DFT results

Calculations on monoclinic C4Ca2FeMn3 (C2) with PET-OMat-S (machine-learned potential) yield an enthalpy of formation of -0.17 eV/atom.
With GGA-PBEsol, we obtain for monoclinic SSe3V3 (Cm) (remark: doubtful: it relaxed to a cell whose proportions differ from the given one's by over 8%) a V/N of 16.5 Å³/atom.
With WC, we obtain for a neutral Y monovacancy in trigonal Ga6RhY2 (P-3) (27-atom host supercell, chemical potentials taken from the elemental phases) (remark: doubtful: it includes the strain energy of another functional's geometry) an E_form of 2.96 eV.
With GGA-PBEsol, we obtain for a substitutional Cu impurity at the Ni site in trigonal H6K2NiPd (P-3m1) (1 out of 6) a substitutional energy of 0.84 eV.
With r²SCAN, we obtain for a neutral Ca monovacancy in rhombohedral Au3Ca2Y2 (R-3m) (28-atom host supercell, chemical potentials taken from the elemental phases) an E_form of 1.93 eV.
Calculations on a substitutional Cl impurity at the S site in cubic RhSSb (P2_13) (Cl doping level: 25%) with HSE06 yield a theoretical largest gap near EF of 0.907 eV and a theoretical energy of the lowest unoccupied state relative to the highest occupied state of 0.000 eV.
Calculations on a neutral Ba monovacancy in tetragonal BaGe2IrPt (I-4m2) (cell size N_atoms = 25) with MS1 yield an electronic density of states near the Fermi level (within about 0.4 eV) of 0.302 states/eV per atom.
Calculations on a substitutional W impurity at the Ge site in rhombohedral As2GeTe4 (R-3m) (1 out of 4) with r²SCAN (remark: doubtful: it includes the strain energy of another functional's geometry) yield a substitutional energy of 1.81 eV.
Calculations on a neutral Bi monovacancy in monoclinic Bi2CuTi4 (C2/c) (28-atom host supercell, chemical potentials taken from the elemental phases) with LDA (remark: doubtful: it includes the strain energy of another functional's geometry) yield an E_form of 3.37 eV.
With TASK, we obtain for rhombohedral As2AuCs5 (R-3m) a theoretical largest gap near EF of 1.800 eV and a theoretical energy of the lowest unoccupied state relative to the highest occupied state of 1.800 eV.
With r²SCAN, we obtain for As substituting for N (site 4 of 4) in VW4CN4 (P3m1) (1 in 16) a length of lattice vector a of 2.880 angstrom, a c lattice constant of 14.32 angstrom, a mean dopant–neighbour distance over the 6 closest atoms of 2.406 angstrom and a lattice volume change on a per-atom basis of 3.671 %.
Calculations on a substitutional Ge impurity at the B site in monoclinic AlBGaN3 (P2_1) (1 out of 6) with DD-RSH-CAM yield a theoretical largest gap near EF of 3.255 eV, a theoretical energy of the lowest unoccupied state relative to the highest occupied state of 1.439 eV, a total magnetic moment per cell of 1 μ_B and a maximum atom-resolved spin moment of 0.148 μ_B.
With HSE06, we obtain for a rhombohedral Mo4V(0001) slab (R-3m) (8.9 Å slab) (remark: doubtful: it includes the strain energy of another functional's geometry) a specific surface energy of 3.46 J/m².
Calculations on a tetragonal Ag2BaGe2(100) slab (I4/mmm) (4.6 Å slab) with r²SCAN yield a theoretical band-gap energy of 0.00 eV.
With HSE06, we obtain for a substitutional C impurity at the N site in rhombohedral InNY2 (R-3m) (1 out of 7) a substitutional energy of 2.26 eV.
With HISS, we obtain for an orthorhombic CuGa6Pd5(010) slab (Cmmm) (19.5 Å slab) a work function Φ of 4.83 eV.
Calculations on neutral Si on the Sc site in tetragonal AlPt4Sc2Si3 (P-4m2) (40-atom host supercell, chemical potentials taken from the elemental phases) with HSE06 (remark: doubtful: it includes the strain energy of another functional's geometry) yield an E_form of 4.28 eV.
With GGA-PBEsol, we obtain for a LuO3V perovskite(100) slab (5.5 Å slab) (remark: doubtful: the result may have an error that comes from the set-up or the analysis) a maximum atom-resolved spin moment of 1.409 μ_B.
Calculations on a substitutional La impurity at the Y site (next to 3 As and 3 Te) in trigonal AsTe2Y3 (P-3m1) (1 out of 12) with LDA yield an electronic density of states near the Fermi level (within about 0.4 eV) of 0.514 states/eV per atom.
Calculations on Ge substituting for Al (next to 6 Al, 3 Ta and 3 Zr) in Zr3Ta3Al2C4 (P3m1) (1 in 6) with r²SCAN yield a length of lattice vector a of 3.211 angstrom, a c lattice constant of 19.25 angstrom, a mean dopant–neighbour distance over the 12 closest atoms of 3.053 angstrom and a lattice volume change on a per-atom basis of -0.584 %.
With HSE06, we obtain for orthorhombic AuCaInMg (Cmc2_1) a theoretical band-gap energy of 0.00 eV.
Calculations on a monoclinic As2BaP(001) slab (C2/m) (13.5 Å slab) with GGA-PBEsol yield an IP of 3.66 eV.
Calculations on a neutral Al monovacancy in monoclinic AlGa3P2Sb2 (C2) (cell size N_atoms = 32) with r²SCAN yield an average outward movement of the atoms coordinating the defect site of -0.201 angstrom and a displacement d_max of the most displaced host atom of 0.445 angstrom.
Calculations on a substitutional Pb impurity at the Co site (12-fold site) in hexagonal Al5Co2 (P6_3/mmc) (1 out of 8) with HSE06 yield an electronic density of states near the Fermi level (within about 0.4 eV) of 0.292 states/eV per atom.
Calculations on a two-dimensional (2D) nanosheet of monoclinic Ge2S2Se8Sn3 (Cm) (1-layer-thick film) with rVV10 (remark: doubtful: the gap is so narrow that the bands may be inverted) yield a conduction-band effective mass of 0.36 mₑ.
With PET-OMat-S (machine-learned potential), we obtain for NiGaO3 (R-3) (remark: without LO-TO splitting) a top zone-centre optical mode of 634 cm-1.
Calculations on a substitutional Co impurity at the Pt site in rhombohedral GeNi3PtSi3 (R3) (1 out of 4) with MACE-MPA-0 (machine-learned potential) yield a substitutional energy of -0.31 eV.
Calculations on a substitutional Ag impurity at the W site in monoclinic O4SrW (C2/c) (1 out of 4) with GGA-PBEsol yield a total magnetic moment per cell of 3 μ_B and a maximum atom-resolved spin moment of 0.763 μ_B.
Calculations on a two-dimensional (2D) nanosheet of monoclinic Mo2ReS5Te (Cm) (2L) with r2SCAN+D3(BJ)-ATM+SOC (remark: doubtful) yield a work function Φ of 4.73 eV.
Calculations on the (110) surface of Nb5Ir4Pd (P4/mmm) (6.0 Å film) with HSE06 (remark: doubtful: it includes the strain energy of another functional's geometry) yield a specific surface energy of 2.74 J/m².
With r²SCAN, we obtain for a hexagonal GeIr2Mg4Si(11-20) slab (P-6m2) (10.5 Å slab) a theoretical band-gap energy of 0.00 eV.
With LDA, we obtain for monoclinic Al5Ga3P2Sb6 (Pm) (remark: doubtful: it includes the strain energy of another functional's geometry) an enthalpy of formation of -0.17 eV/atom.